## calcium bismuth oxide (Ca5Bi3O) (space group No. 140)
r2SCAN+rVV10 results
formation energy: -1.6 eV per atom